Simulation summary

| crystal | case | theory | remark | result |
|---|---|---|---|---|
| a-Si3N4 slab carrying 4.3 F and 4.3 NH per nm² of surface | etch step H(g) → H (on the site's neighbour N), with none of the surface's bonds parted (the first reaction of H• near the Si-N back bond (to *NH) of (*N)2(*NH)SiF), near the site: one N that starts bonded to H at 1.01, Si at 1.69 and Si at 1.71 Å, 1.16 nm² cell | HSE06-D3(BJ)//r2SCAN+rVV10 | its edge-sharing tetrahedra may be unusually reactive; one patch of a glass that a learned potential made; one site of one small amorphous model; the surface is metastable, as it has a lower form | computed band gap of the thin slab with adsorbed products, including surface states 2.34 eV |
| Ge(111), with one H on each top Ge atom | etch step (*Ge)GeF3 + HF(g) + HF(g) → *GeH + GeF4(g) + HF(g) (HF breaking the last Ge-Ge back bond, with a second HF as the proton's relay; once the site has reacted with 2 HF), 1.25 nm² cell | HSE06-D3(BJ)//r2SCAN+rVV10 | its k-points omit Γ, so the gap may be too wide | computed pre-reaction bandgap of the thin slab with surface states 1.85 eV; HOMO level of the slab before the etch step (E_vac = 0) -5.63 eV; energy of the lowest unoccupied state of the initial slab, referenced to vacuum -3.79 eV |
| α-cristobalite SiO2(101) with 4.9 Cl per nm² | etch step (*O)SiCl3 + HCl(g) → *OH + SiCl4(g) (HCl breaking the last Si-O back bond; once the site has reacted with 2 HCl), 1.63 nm² cell | HSE06-D3(BJ)//r2SCAN+rVV10 | - | computed pre-reaction bandgap of the thin slab with surface states 7.47 eV; HOMO level of the slab before the etch step (E_vac = 0) -8.94 eV; energy of the lowest unoccupied state of the initial slab, referenced to vacuum -1.47 eV; computed energy gap Eg of the thin slab with its surface states at the transition state 5.86 eV; computed electronic gap of the thin product slab (surface states included, no gas-phase products present) 7.68 eV; highest occupied energy level of the slab relative to vacuum after the reaction step and removal of any gaseous product -9.24 eV |
| slab of Si(110) whose top-layer atoms are each capped with one H | etch step (*Si)(*SiH)2SiH + H2O(g) → (*SiH)2SiH(OH) + *SiH (H2O breaking the Si-Si back bond), 1.25 nm² cell | HSE06-D3(BJ)//r2SCAN+rVV10 | its k-points omit Γ, so the gap may be too wide; the product has a lower form | computed band gap of the thin slab with adsorbed products, including surface states 2.55 eV |
| Si0.5Ge0.5(100)-(2×1):H (one H per dimer atom) | etch step (*Si)2(*SiH)Ge(OH) + H2O(g) + H2O(g) → (*Si)2Ge(OH)2 + *SiH2 + H2O(g) (H2O breaking the Ge-Si dimer bond, with a second H2O as the proton's relay), at the Ge that starts bonded to O at 1.81, Si at 2.40, Si at 2.41 and Si at 2.46 Å, whose 2.46 Å bond breaks, 1.22 nm² cell | HSE06-D3(BJ)//r2SCAN+rVV10 | its k-points omit Γ, so the gap may be too wide; one random arrangement of the alloy; the saddle may be that of another motion | computed energy gap Eg of the thin slab with its surface states at the transition state 1.95 eV |